Calculations on Ti₆O in P3̄1m, #162 (-1% biaxial strain in the (11-20) plane) with SevenNet-l3i5 (machine-learned potential) (remark: without LO-TO splitting) yield a highest zone-center phonon frequency of 432 cm⁻¹.
Calculations on MgRuO4 in Pnc2 (+1.6% biaxial strain in the (001) plane, other dimensions held) with SevenNet-0 (machine-learned potential) (remark: without LO-TO splitting) yield a highest zone-center phonon frequency of 649 cm⁻¹.
With DFT (PBEsol), we obtain for kesterite-type Cu₂ZnSiTe₄ (remark: without LO-TO splitting) a highest zone-center phonon frequency of 330 cm⁻¹.
Calculations on TiAuAl in F-43m with rev-vdW-DF2 (remark: without LO-TO splitting) yield a highest zone-center phonon frequency of 276 cm⁻¹.